{"compound": "Al3 As1 Ga2 Sb4 (100)", "space_group": "Imm2", "system": "6.5 Å thick film", "method": "GGA-PBE", "γ_surf [J m-2]": 0.55}
{"compound": "Mo1 N2 Ti3 (010)", "space_group": "Imm2", "system": "8.3 Å thick film", "method": "MACE-MPA-0 (machine-learned potential)", "γ_surf [J m-2]": 1.94}